Simulation summary

a-Si$_{3}$N$_{4}$ slab terminated by NH$_{2}$ (4.3 nm⁻²) and NH (4.3 nm⁻²), reaction [C5HF6O2]* + HfCp(NMe2)3 → NMe2* + [C5HF6O2]Hf(C5H5)(NMe2)2 (HfCp(NMe2)3 = (cyclopentadienyl)tris(dimethylamido)hafnium) at a full inhibitor layer of hexafluoroacetylacetone (enol) (bound by Hhfac + NH2* → C5HO2F6* + NH3; 1.7 per nm²), 1.16 nm² cell
functional: rev-vdW-DF2//r²SCAN+rVV10
remark: not checked against measurements; a higher saddle may lie on the way; its edge-sharing tetrahedra may be unusually reactive; one patch of a glass that a learned potential made; the slab has a lower form
transition-state energy relative to the separated reactants: 2.46 eV
activation barrier from the adsorbed state: 3.04 eV

HCl* + O* → OH* + Cl* on the aluminum-terminated (100) surface of RuAl
functional: r²SCAN+rVV10//rev-vdW-DF2
remark: not checked against measurements
energy change of the surface reaction, each species adsorbed on its own: -2.02 eV

inward diffusion of O at the Co/Si-terminated CoSi(100) surface, 1.3 O atoms/nm², from its most stable site up to 2.15 Å deep to that 2.15 to 4.3 Å deep
functional: rev-vdW-DF2 + harmonic transition-state theory
remark: not checked against measurements; a lower route may have been missed
decadic logarithm of the 200 °C rate coefficient in s⁻¹: -2.1
decadic logarithm of the 300 °C rate coefficient in s⁻¹: 0.6
decadic logarithm of the 400 °C rate coefficient in s⁻¹: 2.5

fcc Ni, substitutional Rh (RhNi)
functional: RPBE
remark: this method missed its lab check
relaxation volume: 4.1 Å^3
rate of change of formation energy with (111) in-plane biaxial tensile strain: -64 meV/%
strain derivative of the defect formation energy under uniaxial tension along [100]: -13 meV/%

otherwise H-terminated Si(110), band of the antisymmetric deformation of SiH3 bonded to Ge (2 modes per cell) at the reacting site before the step SiH3* → SiH* + H2(g) (at two bonded surface atoms (Ge-SiH3 and Ge-H)), 1.3 nm² cell
functional: rev-vdW-DF2
ω$_{harm}$ (intensity-weighted mean): 906 1/cm

gas-phase protolysis SiH3N(CH3)2 + N2H4 → SiH2(N(CH3)2)(NHNH2) + H2
functional: PW6B95-D3(BJ)//ωB97X-D3(BJ)
reaction enthalpy ΔH$_{r}$ (298 K): -58.4 kJ mol⁻¹

[CrO$_{2}$F(OH)] dissolved in water, tetrahedral, singlet
functional: ωB97M-V/SMD//B3LYP-D4 with no outer waters
IAO charge on Cr: 1.55 e
q$_{IAO}$(F ligand): -0.49 e
IAO charge on the hydroxide ligand: -0.23 e
IAO charge q(O$_{oxo}$), mean per ligand: -0.41 e
IAO charge on the most positive H: 0.445 e

hydroxylated (-111) face of monoclinic-phase HfO$_{2}$ bearing 2.3 terminal and 2.3 bridging OH groups per square nanometer, surface O atom (bonded to 3 Hf, and to Si of the adsorbate; 1.3 Å below the adsorbate-free surface's top heavy atom) beside intact adsorbed trisilylamine, coverage 0.76 per nm²
functional: r²SCAN ΔSCF on r²SCAN+rVV10 geometries
remark: its lab check passed, but had no case like this
O 1s core-level binding energy (CLBE, from the surface's pre-adsorption vacuum level, aligned to one measured peak): 535.50 eV
ΔE$_{B}$(O 1s) relative to the substrate line: 0.29 eV
initial-state part of BE(O 1s) − BE(substrate O 1s): 0.02 eV
final-state (screening) contribution to the O 1s binding energy shift from the substrate line: 0.27 eV

dissociation of adsorbed SiH$_{2}$Br into adsorbed SiHBr and H on Mo(321)
functional: RPBE//rev-vdW-DF2
remark: the saddle has no imaginary mode on a rigid slab
energy barrier for the surface reaction from the adsorbed initial state: 0.00 eV

gaseous Ru(Me-amd), name: (N,N'-dimethylacetamidinato)ruthenium
functional: B2GP-PLYP-D3(BJ)//ωB97X-D3(BJ)
remark: not checked against measurements; a ground state's spin is unsure
adiabatic ionization energy: 5.71 eV
vertical EA: 0.43 eV
adiabatic EA: 0.54 eV

ordered Ga$_{0.125}$Al$_{0.875}$N (space group Cm), Fe substituting for Ga (FeGa), an ordered alloy
functional: DD-RSH-CAM
remark: this method missed its lab check
most positive thermodynamically stable charge state: 1 e
lowest stable defect charge state: -1 e

clean a-InGaZnO$_{4}$ slab, surface Zn atom (bonded to 3 O, and to O of the adsorbate; 1.3 Å below the adsorbate-free surface's top heavy atom) beside reacted H2O2 (split into HO2 (on Zn) and H (on O)), coverage 0.86 per nm²
functional: HSE06 ΔSCF on r²SCAN+rVV10 geometries
remark: its lab check passed, but had no case like this; one small patch, and a learned potential made the glass; other products may be lower
ΔE$_{B}$(Zn 2p3/2) relative to the substrate line: 0.59 eV

polar orthorhombic (Pca21) HfO2 with Sc on 6.25% of the cation sites and compensating vacancies on 1.56% of the O sites, stress-free, one quasi-random Hf30Sc2O63 cell, single domain, axis 1 the long one and 3 along the polarization as counted from fluorite
functional: HSE06
remark: not checked against measurements
elastic stiffness constant C$_{11}$: 368 GPa
elastic stiffness constant C$_{22}$: 409 GPa
elastic stiffness constant C$_{33}$: 411 GPa
elastic stiffness constant C$_{23}$: 132 GPa
elastic stiffness constant C$_{13}$: 106 GPa
elastic stiffness constant C$_{12}$: 141 GPa

aqueous cleavage of the Si-O bond of SiF3-OSiH3 (a cluster model of SiO2) by water (helped by NH4⁺), 3 further explicit waters, etchant at 1 mol/L, associative path
functional: PBE0-D3(BJ)/SMD//B3LYP-D4
remark: this method missed its lab check
ΔG(separated reactants → adduct IM3) at 25 °C: 36.2 kJ mol⁻¹
G$_{rel}$ of the 4th TS (Si–O bond-breaking step, 25 °C, separated reactants as reference): 44.8 kJ mol⁻¹
relative Gibbs energy of the post-reaction complex (25 °C, separated reactants as zero): 30.0 kJ mol⁻¹

amorphous In-Zn oxide (In:Zn = 1:5), Zn atom (bonded to 5 O; 2.81 Å from the defect) (the higher in coupling of 2 such) at interstitial H (charge +1; as a hydroxyl; nearest metals Zn at 2.4 Å, In at 2.8 Å, Zn at 2.8 Å, Zn at 2.8 Å and In at 2.9 Å)
functional: r2SCAN
remark: such values missed their lab check; a learned potential made the glass; includes a lasting rearrangement of the glass
⁶⁷Zn NQCC (C_Q): 11.1 MHz
electric-field-gradient (EFG) asymmetry η: 0.87

(111) face of bare rhodium, ordered monolayer of the thiol C4H10S (R-SH → RS* + ½ H2, R = butyl), 5.36 molecules per nm², 1 per cell
functional: optB88-vdW on rev-vdW-DF2 geometries
remark: this kind of calculation missed its lab check; such changes were mostly too negative; noisy by about 0.05 eV
work function shift relative to the uncoated surface: -1.93 eV

amorphous indium gallium zinc oxide with an atomic ratio of In:Ga:Zn = 2:1:1, O atom (bonded to 3 In at 2.08 to 2.14 Å), defect-free, quenched sample 1
functional: r²SCAN with semicore states
remark: such values missed their lab check; a learned potential made the glass
¹⁷O NMR quadrupolar coupling parameter C_Q: 5.42 MHz

Si$_{3}$N$_{4}$ on the polar planes of GaN, Si atom (bonded to 3 N at 1.68 to 1.72 Å and 1 Si at 2.33 Å; 4.0 Å from the defect's centre; 2.3 Å into the amorphous Si3N4 from the interface at the N face (000-1) of GaN) at an N vacancy (charge -1; 5.5 Å into the amorphous Si3N4 from the interface at the Ga face (0001) of GaN) in a stack
functional: HSE06 ΔSCF
remark: atoms' shifts narrowly missed their lab check; one small model of the interface; includes a wider rearrangement of the stack; atoms move off their sites; a bond of the stack has broken; the frozen core made Si's shifts 12% too large in test molecules
Si 2p core-level shift with respect to the mean binding energy in the interior of a-Si$_{3}$N$_{4}$ without the defect: -1.30 eV

reactant complex of the gas-phase protolysis Ir(EtCp)(cod) + HCOOH → Ir(HCOO)(cod) + EtCpH, singlet; EtCpH: 1-ethylcyclopentadiene, cod: 1,5-cyclooctadiene
functional: r²SCAN-D4//ωB97X-D3(BJ)
remark: not checked against measurements
298 K enthalpy referenced to the isolated reactants: -37.8 kJ mol⁻¹

H$_{2}$Se on the bare cobalt (0001) surface, coverage 1.19 per nm², intact
functional: r²SCAN+rVV10
remark: a lower site may have been missed; at best metastable, as a reacted form is lower in r2SCAN+rVV10
total Bader charge summed over the adsorbate atoms, net of nuclear charge: -0.02 e
Δφ upon adsorption: -0.94 eV
absolute net spin population of the adsorbate from Hirshfeld analysis: 0.02 μ_B

ordered Hf$_{0.5}$Zr$_{0.5}$O$_{2}$ (space group Pc), vacancy–Al defect pair (VO–AlHf), polar orthorhombic phase, Hf and Zr in alternate (001) planes, charge 0, spin 1/2, on the O site with 2 Hf and 2 Zr at a mean 2.19 Å, about C1 symmetry, nucleus: Al with 6 O at 1.90 to 2.14 Å, part of the defect, 3.79 Å from the atom with the most spin
functional: DD-PBE0 on HSE06 geometries
aluminum-27 nuclear quadrupole coupling eQV_zz/h: -4.28 MHz
∫(ρ↑ − ρ↓) dV over the atom's Voronoi cell: 0.002 electrons

TaBr5 (space group Pnma)
functional: optB88-vdW//rev-vdW-DF2
remark: not checked against measurements
formation energy (from solid Ta and Br₂ gas): -1.26 eV per atom

amorphous SiO2 with one OH group to six Si (modelled as Si36O75H6), one CO2 molecule, at one cell's bottleneck, in a ring of 9 Si and 9 O atoms, centred 1.22 Å from the nearest atom of the undisturbed glass, closest contact C to O 2.44 Å
functional: r²SCAN+rVV10
remark: the glass is a bond-switching model; a lower path may be missing
site-to-site jump distance across the barrier: 3.0 Å
maximum net displacement of a glass atom in the jump over the barrier: 1.9 Å
hopping barrier for that one jump from its shallower minimum, using coarser settings: 0.30 eV
single-jump E$_{a}$ from the more stable side (coarser settings): 0.84 eV

α-Ta, Ta vacancy migration, path: a nearest-neighbour hop
functional: PBEsol
remark: this method missed its lab check
migration energy E$_{m}$ at ΔV/V$_{0}$ = -1.5% (hydrostatic): 0.728 eV
migration energy E$_{m}$ at ΔV/V$_{0}$ = +1.5% (hydrostatic): 0.714 eV
migration energy at -2% biaxial strain in the (110) plane for the most favorable orientation: 0.635 eV
migration energy at +2% biaxial strain in the (110) plane for the most favorable orientation: 0.589 eV
lowest migration barrier over all orientations with uniaxial stress along [100] giving -1% strain: 0.720 eV
lowest migration barrier over all orientations with uniaxial stress along [100] giving +1% strain: 0.718 eV